Calculated properties

Compound & System & Method & Result \\
\hline
initial intermediate in aqueous-phase Zr–O bond breaking by HF in the Zr(OH)3–OZr(OH)3 cluster model of ZrO2 & 1 further explicit water, etchant at 1 mol/L, a path on which the metal first binds the new group; at this point: with the bond whole and a new group other than water on the metal & B3LYP-D4/C-PCM & length of the Zr–O bond to the leaving group 2.038 angstrom; Zr–F bond distance (new bond) 2.030 angstrom; entering group–reaction centre–leaving group bond angle 155 degrees \\
third transition state in the aqueous cleavage of the Zr-O bond of ZrF3-OSi(OH)3 (a cluster model of a silicate of Zr) by H3PO4 & 3 further explicit waters, etchant at 1 mol/L, a path on which the metal first binds the new group; at this point: Zr-O breaks & B3LYP-D4/C-PCM & length of the Zr–O bond to the leaving group 2.929 angstrom; modulus of the imaginary frequency ωi 70 cm-1 \\
TS3 structure on the aqueous-phase pathway for Zr–O scission of Zr(OH)3-OZr(OH)3 (a molecular model of ZrO2) by the H2PO4⁻ anion & 3 further explicit waters, etchant at 1 mol/L, a path on which the metal first binds the new group; at this point: Zr-O breaks & B3LYP-D4/C-PCM & length of the Zr–O bond to the leaving group 2.939 angstrom; modulus of the imaginary frequency ωi 62 cm-1 \\
the gas-phase protolysis Zr(CH3O)2Cl2 + CH3OH → Zr(CH3O)3Cl + HCl & - & ωB97X-D3(BJ) & length of the newly formed Zr–O bond in the first product 1.91 angstrom; MBO of the newly formed Zr–O bond in product 1 0.92; Zr Hirshfeld charge (first product) 0.81 e; r_H–Cl (new bond in product 2) 1.28 angstrom; H–Cl Mayer bond order in the second product (new bond) 0.99 \\
the gas-phase protolysis ZrF4 + H2O2 → Zr(OOH)F3 + HF & - & ωB97X-D3(BJ) & length of the newly formed Zr–O bond in the first product 2.01 angstrom; MBO of the newly formed Zr–O bond in product 1 1.10; Zr Hirshfeld charge (first product) 0.94 e; r_H–F (new bond in product 2) 0.93 angstrom; H–F Mayer bond order in the second product (new bond) 0.97 \\
INT3 species formed when aqueous H2SO4 cleaves the Zr-O bond of the ZrO2 cluster model Zr(OH)3-OZr(OH)3 & 3 further explicit waters, etchant at 1 mol/L, its parts already together, a path on which the metal first binds the new group; at this point: with the bond whole and a new group other than water on the metal & B3LYP-D4/C-PCM & length of the Zr–O bond to the leaving group 2.517 angstrom \\
the second transition state in the aqueous cleavage of the Zr-O bond of Zr(OH)3-OZr(OH)3 (a cluster model of ZrO2) by HF & 2 further explicit waters, etchant at 1 mol/L, a path on which the metal first binds the new group; at this point: H transfer & B3LYP-D4/C-PCM & length of the Zr–O bond to the leaving group 2.178 angstrom; modulus of the imaginary frequency ωi 1225 cm-1 \\